Calculated properties

the reaction Mo5Si3(s) + Mo(CO)6(g) → 3 SiO2(s) + 6 MoC(s)
functional: optB88-vdW//rev-vdW-DF2
remark: this method missed its lab check, putting depositions too far uphill
ΔE_rxn (electronic): -16.90 eV
reaction free energy ΔG(T = 200 °C, pi = 1 bar for each gas): -14.82 eV
reaction free energy ΔG(T = 300 °C, pi = 1 bar for each gas): -14.37 eV
reaction free energy ΔG(T = 400 °C, pi = 1 bar for each gas): -13.93 eV

reaction Mo((CH3)3CN)2(N(CH3)2)2(g) + 3 SiH2I2(g) → MoSi2(s) + 2 (CH3)3CNH2(g) + 2 CH3NCH2(g) + SiI2(g) + 4 HI(g)
functional: RPBE//rev-vdW-DF2
remark: this method missed its lab check, putting depositions too far uphill
ΔE_rxn (electronic): 2.56 eV
reaction free energy ΔG(T = 200 °C, pi = 1 bar for each gas): -0.89 eV
reaction free energy ΔG(T = 300 °C, pi = 1 bar for each gas): -1.57 eV
reaction free energy ΔG(T = 400 °C, pi = 1 bar for each gas): -2.24 eV

reaction MoH2Cp2(g) + 10 O2(g) → Mo(s) + 10 CO2(g) + 6 H2(g)
functional: RPBE//rev-vdW-DF2
remark: this method missed its lab check, putting depositions too far uphill
ΔE_rxn (electronic): -40.15 eV
reaction free energy ΔG(T = 200 °C, pi = 1 bar for each gas): -43.39 eV
reaction free energy ΔG(T = 300 °C, pi = 1 bar for each gas): -43.94 eV
reaction free energy ΔG(T = 400 °C, pi = 1 bar for each gas): -44.52 eV

reaction Ti(N(CH3)2)3Cp(g) + 4 Al(CH3)3(g) + 9/2 H2(g) → Al3Ti(s) + AlCp(g) + 3 HCN(g) + 15 CH4(g)
functional: rev-vdW-DF2
remark: this method missed its lab check, putting depositions too far uphill
ΔE_rxn (electronic): -2.66 eV
reaction free energy ΔG(T = 200 °C, pi = 1 bar for each gas): -7.62 eV
reaction free energy ΔG(T = 300 °C, pi = 1 bar for each gas): -8.69 eV
reaction free energy ΔG(T = 400 °C, pi = 1 bar for each gas): -9.71 eV

reaction Zr(CH3O)(MeCp)2(CH3)(g) + 5/2 [AlI3]2(g) + 9/2 H2(g) → ZrAl3(s) + Al(MeCp)(g) + Al(CH3)I2(g) + cyclo[C(CH2)CHCHCHCH](g) + CO(g) + 13 HI(g)
functional: rev-vdW-DF2
remark: this method missed its lab check, putting depositions too far uphill
ΔE_rxn (electronic): 19.46 eV
reaction free energy ΔG(T = 200 °C, pi = 1 bar for each gas): 11.94 eV
reaction free energy ΔG(T = 300 °C, pi = 1 bar for each gas): 10.60 eV
reaction free energy ΔG(T = 400 °C, pi = 1 bar for each gas): 9.27 eV

the reaction WOCl4(g) + CH3OH(g) → W(s) + CO(g) + 1/2 O2(g) + 4 HCl(g)
functional: r²SCAN+rVV10//rev-vdW-DF2
remark: this method missed its lab check, putting depositions too far uphill
ΔE_rxn (electronic): 5.49 eV
reaction free energy ΔG(T = 200 °C, pi = 1 bar for each gas): 2.78 eV
reaction free energy ΔG(T = 300 °C, pi = 1 bar for each gas): 2.31 eV
reaction free energy ΔG(T = 400 °C, pi = 1 bar for each gas): 1.84 eV

the reaction 5/3 Ni2Al3(s) + NiCl2(g) → 13/3 NiAl(s) + 1/3 [AlCl3]2(g)
functional: rev-vdW-DF2
remark: this method missed its lab check, putting depositions too far uphill
ΔE_rxn (electronic): -4.34 eV
reaction free energy ΔG(T = 200 °C, pi = 1 bar for each gas): -3.83 eV
reaction free energy ΔG(T = 300 °C, pi = 1 bar for each gas): -3.72 eV
reaction free energy ΔG(T = 400 °C, pi = 1 bar for each gas): -3.62 eV

reaction 31 NiCp(NO)(g) + 31 SiHCl3(g) + 105 H2(g) → Ni31Si12(s) + 31 CpH(g) + 19 SiCl2(g) + 55 HCl(g) + 31 NH3(g) + 31 H2O(g)
functional: optB88-vdW//rev-vdW-DF2
remark: this method missed its lab check, putting depositions too far uphill
ΔE_rxn (electronic): -45.49 eV
reaction free energy ΔG(T = 200 °C, pi = 1 bar for each gas): -42.18 eV
reaction free energy ΔG(T = 300 °C, pi = 1 bar for each gas): -44.53 eV
reaction free energy ΔG(T = 400 °C, pi = 1 bar for each gas): -46.56 eV

the reaction Ti(CH3)2Cp2(g) + 3/2 SiH3Cl(g) → TiSi(s) + 16/7 CpH(g) + 1/2 SiHCl3(g) + 2 H2(g) + 4/7 CH4(g)
functional: optB88-vdW//rev-vdW-DF2
remark: this method missed its lab check, putting depositions too far uphill
ΔE_rxn (electronic): 0.72 eV
reaction free energy ΔG(T = 200 °C, pi = 1 bar for each gas): -1.15 eV
reaction free energy ΔG(T = 300 °C, pi = 1 bar for each gas): -1.51 eV
reaction free energy ΔG(T = 400 °C, pi = 1 bar for each gas): -1.86 eV

reaction Ir(EtCp)(chd)(g) + 9/2 CH3OH(g) → Ir(s) + 13/2 C2H4(g) + 9/2 HCHO(g), chd: 1,3-cyclohexadiene
functional: RPBE//rev-vdW-DF2
remark: this method missed its lab check, putting depositions too far uphill
ΔE_rxn (electronic): 4.76 eV
reaction free energy ΔG(T = 200 °C, pi = 1 bar for each gas): -0.42 eV
reaction free energy ΔG(T = 300 °C, pi = 1 bar for each gas): -1.33 eV
reaction free energy ΔG(T = 400 °C, pi = 1 bar for each gas): -2.24 eV

reaction TiCpCl3(g) + 3/2 Si2H6(g) → TiSi2(s) + CpH(g) + SiCl2(g) + 7/2 H2(g) + HCl(g)
functional: optB88-vdW//rev-vdW-DF2
remark: this method missed its lab check, putting depositions too far uphill
ΔE_rxn (electronic): 2.94 eV
reaction free energy ΔG(T = 200 °C, pi = 1 bar for each gas): 0.54 eV
reaction free energy ΔG(T = 300 °C, pi = 1 bar for each gas): 0.09 eV
reaction free energy ΔG(T = 400 °C, pi = 1 bar for each gas): -0.37 eV

the reaction Pt(MeCp)(CH3)3(g) + CH3CH(CH3)OH(g) → Pt(s) + cyclo[C(CH2)CHCHCHCH](g) + CH3C(CH3)O(g) + 3 CH4(g)
functional: RPBE//rev-vdW-DF2
remark: this method missed its lab check, putting depositions too far uphill
ΔE_rxn (electronic): -1.71 eV
reaction free energy ΔG(T = 200 °C, pi = 1 bar for each gas): -3.87 eV
reaction free energy ΔG(T = 300 °C, pi = 1 bar for each gas): -4.27 eV
reaction free energy ΔG(T = 400 °C, pi = 1 bar for each gas): -4.66 eV

reaction Ni(dmap)2(g) + 2 AlH(CH3)2(g) → Ni(s) + 2 Al(dmap)(CH3)2(g) + H2(g), dmap: 1-dimethylamino-2-propoxide
functional: RPBE//rev-vdW-DF2
remark: this method missed its lab check, putting depositions too far uphill
ΔE_rxn (electronic): -4.60 eV
reaction free energy ΔG(T = 200 °C, pi = 1 bar for each gas): -4.24 eV
reaction free energy ΔG(T = 300 °C, pi = 1 bar for each gas): -4.18 eV
reaction free energy ΔG(T = 400 °C, pi = 1 bar for each gas): -4.12 eV

reaction Ru(hfac)2(CO)2(g) + 7/9 (CH3)3CNH2(g) → Ru(s) + 4 CF3CHO(g) + 13/9 CH3CCH(g) + 7/9 HCN(g) + 2 CO(g), hfac: hexafluoroacetylacetonate
functional: r²SCAN+rVV10//rev-vdW-DF2
remark: this method missed its lab check, putting depositions too far uphill
ΔE_rxn (electronic): 9.99 eV
reaction free energy ΔG(T = 200 °C, pi = 1 bar for each gas): 3.71 eV
reaction free energy ΔG(T = 300 °C, pi = 1 bar for each gas): 2.54 eV
reaction free energy ΔG(T = 400 °C, pi = 1 bar for each gas): 1.38 eV

reaction CoCp2(g) + 10 H2O2(g) → Co(s) + 10 CO2(g) + 15 H2(g)
functional: r²SCAN+rVV10//rev-vdW-DF2
remark: this method missed its lab check, putting depositions too far uphill
ΔE_rxn (electronic): -26.85 eV
reaction free energy ΔG(T = 200 °C, pi = 1 bar for each gas): -37.27 eV
reaction free energy ΔG(T = 300 °C, pi = 1 bar for each gas): -38.87 eV
reaction free energy ΔG(T = 400 °C, pi = 1 bar for each gas): -40.48 eV

reaction Ni(iPr-amd)2(g) + SiH4(g) → NiSi(s) + 2 CH3CH(CH3)NCHCH3(g) + 4/3 CH3CCH(g) + 2 HCN(g) + 13/3 H2(g), iPr-amd: N,N'-diisopropylacetamidinate
functional: optB88-vdW//rev-vdW-DF2
remark: this method missed its lab check, putting depositions too far uphill
ΔE_rxn (electronic): 5.79 eV
reaction free energy ΔG(T = 200 °C, pi = 1 bar for each gas): -0.78 eV
reaction free energy ΔG(T = 300 °C, pi = 1 bar for each gas): -1.94 eV
reaction free energy ΔG(T = 400 °C, pi = 1 bar for each gas): -3.11 eV